a-Si3N4 surface bearing 4.3 NH2 groups and 4.3 NH groups per nm², reaction N-H* + SiMe3(NEt2) → N-SiMe3* + HNEt2 (SiMe3(NEt2) = (diethylamino)trimethylsilane), lateral cell area 1.16 nm², under 10 Pa of gas by transition-state theory on ωB97M-V//r2SCAN+rVV10 (remark: r2SCAN+rVV10 missed its lab check on sticking probabilities; its edge-sharing tetrahedra may be unusually reactive; one patch of a glass that a learned potential made; the slab has a lower form) → common logarithm of the net per-site reaction rate in s⁻¹ at 150 °C, competition from other reactions ignored -12.0, common logarithm of the net per-site reaction rate in s⁻¹ at 250 °C, competition from other reactions ignored -10.4, common logarithm of the net per-site reaction rate in s⁻¹ at 350 °C, competition from other reactions ignored -9.2, common logarithm of the net per-site reaction rate in s⁻¹ at 450 °C, competition from other reactions ignored -8.4
amorphous SiO2 with 4.1 OH/nm², reaction O-H* + HfCp2Cl2 → O-Hf(C5H5)Cl2* + CpH (HfCp2Cl2 = dichlorobis(cyclopentadienyl)hafnium) at a full inhibitor layer of bis(dimethylamino)dimethylsilane (bound by SiMe2(NMe2)2 + H* → SiC4H12N* + C2H7N; 2.1 per nm²), lateral cell area 1.45 nm², under 10 Pa of gas by transition-state theory on optB88-vdW//r2SCAN+rVV10 (remark: not checked against measurements; one patch of a glass that a learned potential made; the slab has a lower form; with estimated vibrations) → common logarithm of the net per-site reaction rate in s⁻¹ at 150 °C, competition from other reactions ignored -17.9, common logarithm of the net per-site reaction rate in s⁻¹ at 250 °C, competition from other reactions ignored -15.1, common logarithm of the net per-site reaction rate in s⁻¹ at 350 °C, competition from other reactions ignored -13.1
clean Pt(111), reaction MoO2Cl2 → MoO2Cl* + Cl* at a full inhibitor layer of (dimethylamino)trimethylsilane (bound by SiMe3(NMe2) → SiC5H14N* + ½ H2; 1.8 per nm²), lateral cell area 1.67 nm², under 10 Pa of gas by transition-state theory on rev-vdW-DF2//r2SCAN+rVV10 (remark: not checked against measurements; the product can fall back, so it assumes a further step that takes 1 s; with estimated vibrations) → common logarithm of the net per-site reaction rate in s⁻¹ at 250 °C, competition from other reactions ignored -6.3, common logarithm of the net per-site reaction rate in s⁻¹ at 400 °C, competition from other reactions ignored -7.8, common logarithm of the net per-site reaction rate in s⁻¹ at 550 °C, competition from other reactions ignored -8.7
wurtzite-type CoO(0001) surface with a bridging OH coverage of 5.7 nm⁻² (model of the native oxide of Co), reaction HfCl4 → HfCl4* (between the inhibitors) at a full inhibitor layer of aniline (bound by aniline + OH* → C6H6N* + H2O; 3.6 per nm²), lateral cell area 1.40 nm², under 10 Pa of gas by transition-state theory on r2SCAN+rVV10 (remark: not checked against measurements; a lower path may exist; from a constrained structure, not a true saddle; the top may be a constrained point on the way into the layer; with estimated vibrations) → common logarithm of the net per-site reaction rate in s⁻¹ at 150 °C, competition from other reactions ignored -8.6, common logarithm of the net per-site reaction rate in s⁻¹ at 250 °C, competition from other reactions ignored -4.4, common logarithm of the net per-site reaction rate in s⁻¹ at 350 °C, competition from other reactions ignored -1.5
bare TiN(100), reaction [C6H6N]* + Hf(NMe2)4 → NMe2* + [C6H6N]Hf(NMe2)3 (Hf(NMe2)4 = tetrakis(dimethylamido)hafnium) at a full inhibitor layer of aniline (bound by aniline → C6H6N* + ½ H2; 4.5 per nm²), 1.78 nm² cell, gas at 10 Pa by transition-state theory on rev-vdW-DF2//r2SCAN+rVV10 (remark: not checked against measurements; from a constrained structure, not a true saddle; its electronic state is in doubt; the final products' energy is unknown; with estimated vibrations) → common logarithm of the net per-site reaction rate in s⁻¹ at 150 °C, competition from other reactions ignored -54.3, common logarithm of the net per-site reaction rate in s⁻¹ at 250 °C, competition from other reactions ignored -45.4, common logarithm of the net per-site reaction rate in s⁻¹ at 350 °C, competition from other reactions ignored -39.3
bare Mo(110), reaction Mo(PhEt)2 → Mo(PhEt)* + PhEt* (Mo(PhEt)2 = bis(ethylbenzene)molybdenum), 1.12 nm² cell, gas at 10 Pa by transition-state theory on r2SCAN+rVV10 (remark: this method missed its lab check on sticking probabilities; a higher saddle may lie on the way; a structure isn't fully relaxed; crowded by its periodic images; the adsorbed molecule has a nearly broken bond; the saddle may be that of another motion; with estimated vibrations) → common logarithm of the net per-site reaction rate in s⁻¹ at 150 °C, competition from other reactions ignored 4.0, common logarithm of the net per-site reaction rate in s⁻¹ at 250 °C, competition from other reactions ignored 4.1, common logarithm of the net per-site reaction rate in s⁻¹ at 350 °C, competition from other reactions ignored 4.1, common logarithm of the net per-site reaction rate in s⁻¹ at 450 °C, competition from other reactions ignored 4.0
bare Cu(111), reaction HCOOH → O2CH* + H* (by O-H scission), 0.88 nm² cell, gas at 10 Pa by transition-state theory on rev-vdW-DF2//r2SCAN+rVV10 (remark: this method missed its lab check on sticking probabilities; assumes that the H is carried off) → common logarithm of the net per-site reaction rate in s⁻¹ at 150 °C, competition from other reactions ignored 0.0, common logarithm of the net per-site reaction rate in s⁻¹ at 250 °C, competition from other reactions ignored 0.2, common logarithm of the net per-site reaction rate in s⁻¹ at 350 °C, competition from other reactions ignored 0.4, common logarithm of the net per-site reaction rate in s⁻¹ at 450 °C, competition from other reactions ignored 0.5
clean Ru(0001), reaction Ru(chd)(CO)3 → Ru(chd)(CO)2* + CO* (Ru(chd)(CO)3 = tricarbonyl(1,3-cyclohexadiene)ruthenium) at a full inhibitor layer of aniline (bound by aniline → C6H6N* + ½ H2; 1.9 per nm²), lateral cell area 1.57 nm², under 10 Pa of gas by transition-state theory on rev-vdW-DF2//r2SCAN+rVV10 (remark: not checked against measurements; from a constrained structure, not a true saddle; with estimated vibrations) → common logarithm of the net per-site reaction rate in s⁻¹ at 150 °C, competition from other reactions ignored 4.2, common logarithm of the net per-site reaction rate in s⁻¹ at 250 °C, competition from other reactions ignored 4.2, common logarithm of the net per-site reaction rate in s⁻¹ at 350 °C, competition from other reactions ignored 4.1
amorphous WO3 with 4.1 OH per nm² (a model of tungsten's native oxide), reaction [C2H5O]* + MoO2Cl2 → Cl* + [C2H5O]MoO2Cl at a full inhibitor layer of ethanol (bound by EtOH + OH* → C2H5O* + H2O; 3.4 per nm²), less one molecule per cell,, 1.46 nm² cell, gas at 10 Pa by transition-state theory on r2SCAN+rVV10 (remark: not checked against measurements; from a constrained structure, not a true saddle; one patch of a glass that a learned potential made; the true top may be higher; with estimated vibrations) → common logarithm of the net per-site reaction rate in s⁻¹ at 250 °C, competition from other reactions ignored -3.0, common logarithm of the net per-site reaction rate in s⁻¹ at 400 °C, competition from other reactions ignored -2.5, common logarithm of the net per-site reaction rate in s⁻¹ at 550 °C, competition from other reactions ignored -2.2
clean W(110), reaction [C5H7N2]* + Mo(CO)6 → [C5H7N2]Mo(CO)5* + CO at a full inhibitor layer of 1,3-dimethylimidazol-2-ylidene (bound by IMe → C5H7N2* + ½ H2; 3.4 per nm²), lateral cell area 1.48 nm², under 10 Pa of gas by transition-state theory on optB88-vdW//r2SCAN+rVV10 (remark: not checked against measurements; from a constrained structure, not a true saddle; the final products' energy is unknown; with estimated vibrations) → common logarithm of the net per-site reaction rate in s⁻¹ at 150 °C, competition from other reactions ignored -38.3, common logarithm of the net per-site reaction rate in s⁻¹ at 250 °C, competition from other reactions ignored -31.5, common logarithm of the net per-site reaction rate in s⁻¹ at 350 °C, competition from other reactions ignored -26.8
Cu2O(100) with a bridging OH density of 5.6 nm⁻², as a model of the native oxide on Cu, reaction O-H* + HfCp(OMe)3 → O-Hf(OMe)3* + CpH (HfCp(OMe)3 = (cyclopentadienyl)trimethoxohafnium), lateral cell area 1.43 nm², under 10 Pa of gas by transition-state theory on r2SCAN+rVV10 (remark: this method missed its lab check on sticking probabilities; with estimated vibrations) → common logarithm of the net per-site reaction rate in s⁻¹ at 150 °C, competition from other reactions ignored 1.3, common logarithm of the net per-site reaction rate in s⁻¹ at 250 °C, competition from other reactions ignored 0.2, common logarithm of the net per-site reaction rate in s⁻¹ at 350 °C, competition from other reactions ignored -0.5, common logarithm of the net per-site reaction rate in s⁻¹ at 450 °C, competition from other reactions ignored -1.0
AlN(0001) with a mixed 3:1 NH2:NH3 termination, one group on every top Al atom, reaction N-H* + Ru(C6H6)(chd) → N-Ru(C6H6)(chd·H)* (Ru(C6H6)(chd) = (benzene)(1,3-cyclohexadiene)ruthenium), lateral cell area 1.00 nm², under 10 Pa of gas by transition-state theory on HSE06-D3(BJ)//r2SCAN+rVV10 (remark: r2SCAN+rVV10 missed its lab check on sticking probabilities; a lower path may exist; includes a surface proton's move; the polar slab has an unscreened field; the product can fall back, so it assumes a further step that takes 1 s) → common logarithm of the net per-site reaction rate in s⁻¹ at 150 °C, competition from other reactions ignored -24.7, common logarithm of the net per-site reaction rate in s⁻¹ at 250 °C, competition from other reactions ignored -22.9, common logarithm of the net per-site reaction rate in s⁻¹ at 350 °C, competition from other reactions ignored -21.6, common logarithm of the net per-site reaction rate in s⁻¹ at 450 °C, competition from other reactions ignored -20.7
amorphous Al2O3 with 7.2 OH per nm², reaction pyrrole → NC4H4* + H* (by N-H scission), 1.11 nm² cell, gas at 10 Pa by transition-state theory on optB88-vdW//r2SCAN+rVV10 (remark: r2SCAN+rVV10 missed its lab check on sticking probabilities; includes a surface proton's move; one patch of a glass that a learned potential made; the product can fall back, so it assumes a further step that takes 1 s; the slab has a lower form; with estimated vibrations) → common logarithm of the net per-site reaction rate in s⁻¹ at 150 °C, competition from other reactions ignored -19.6, common logarithm of the net per-site reaction rate in s⁻¹ at 250 °C, competition from other reactions ignored -18.5, common logarithm of the net per-site reaction rate in s⁻¹ at 350 °C, competition from other reactions ignored -17.7, common logarithm of the net per-site reaction rate in s⁻¹ at 450 °C, competition from other reactions ignored -17.2
amorphous HfO2 with 6.7 OH/nm², reaction [CH3S]* + Hf(NMe2)4 → NMe2* + [CH3S]Hf(NMe2)3 (Hf(NMe2)4 = tetrakis(dimethylamido)hafnium) at a full inhibitor layer of methanethiol (bound by MeSH + OH* → CH3S* + H2O; 3.3 per nm²), less one molecule per cell,, lateral cell area 1.19 nm², under 10 Pa of gas by transition-state theory on optB88-vdW//r2SCAN+rVV10 (remark: not checked against measurements; from a constrained structure, not a true saddle; in the adsorbed product the ligand only bridges to the surface; one patch of a glass that a learned potential made; the products lie above the transition state; with estimated vibrations) → common logarithm of the net per-site reaction rate in s⁻¹ at 150 °C, competition from other reactions ignored -1.1, common logarithm of the net per-site reaction rate in s⁻¹ at 250 °C, competition from other reactions ignored 0.8, common logarithm of the net per-site reaction rate in s⁻¹ at 350 °C, competition from other reactions ignored 1.1
adsorbate-free (010) face of NiSi (Miller indices referred to the Pnma cell with b shortest), reaction MoCl5 → MoCl4* + Cl*, lateral cell area 1.13 nm², under 10 Pa of gas by transition-state theory on rev-vdW-DF2//r2SCAN+rVV10 (remark: this method missed its lab check on sticking probabilities; an upper limit; no saddle was found; the slab has a lower form) → common logarithm of the net per-site reaction rate in s⁻¹ at 150 °C, competition from other reactions ignored 4.2, common logarithm of the net per-site reaction rate in s⁻¹ at 250 °C, competition from other reactions ignored 4.1, common logarithm of the net per-site reaction rate in s⁻¹ at 350 °C, competition from other reactions ignored 4.1, common logarithm of the net per-site reaction rate in s⁻¹ at 450 °C, competition from other reactions ignored 4.1
amorphous MoO3 with an OH density of 4.1 nm⁻², as a model of native Mo oxide, reaction [C4H9S]* + MoO2Cl2 → Cl* + [C4H9S]MoO2Cl at a full inhibitor layer of butanethiol (bound by BuSH + OH* → C4H9S* + H2O; 4.1 per nm²), less one molecule per cell,, lateral cell area 1.46 nm², under 10 Pa of gas by transition-state theory on rev-vdW-DF2//r2SCAN+rVV10 (remark: not checked against measurements; from a constrained structure, not a true saddle; in the adsorbed product the ligand only bridges to the surface; its electronic state is in doubt; one patch of a glass that a learned potential made; with estimated vibrations) → common logarithm of the net per-site reaction rate in s⁻¹ at 250 °C, competition from other reactions ignored -4.3, common logarithm of the net per-site reaction rate in s⁻¹ at 400 °C, competition from other reactions ignored -3.3, common logarithm of the net per-site reaction rate in s⁻¹ at 550 °C, competition from other reactions ignored -2.7
amorphous InGaZnO4 with 6.9 OH/nm², reaction O-[C3H9Si]* + HfCl4 → O-HfCl3* + [C3H9Si]Cl at a full inhibitor layer of (dimethylamino)trimethylsilane (bound by SiMe3(NMe2) + H* → SiC3H9* + C2H7N; 3.4 per nm²), less one molecule per cell,, lateral cell area 1.16 nm², under 10 Pa of gas by transition-state theory on r2SCAN+rVV10 (remark: not checked against measurements; includes a rearrangement of the surface; one patch of a glass that a learned potential made; the slab has a lower form; with estimated vibrations) → common logarithm of the net per-site reaction rate in s⁻¹ at 150 °C, competition from other reactions ignored -8.4, common logarithm of the net per-site reaction rate in s⁻¹ at 250 °C, competition from other reactions ignored -7.0, common logarithm of the net per-site reaction rate in s⁻¹ at 350 °C, competition from other reactions ignored -6.0
Si0.5Ge0.5(100)-(2×1), with one H on each dimer atom, reaction Si-H* + aniline → Si-NHPh* + H2, 1.22 nm² cell, gas at 10 Pa by transition-state theory on ωB97M-V//r2SCAN+rVV10 (remark: r2SCAN+rVV10 missed its lab check on sticking probabilities; one random arrangement of the alloy) → common logarithm of the net per-site reaction rate in s⁻¹ at 150 °C, competition from other reactions ignored -15.6, common logarithm of the net per-site reaction rate in s⁻¹ at 250 °C, competition from other reactions ignored -12.7, common logarithm of the net per-site reaction rate in s⁻¹ at 350 °C, competition from other reactions ignored -10.7, common logarithm of the net per-site reaction rate in s⁻¹ at 450 °C, competition from other reactions ignored -9.3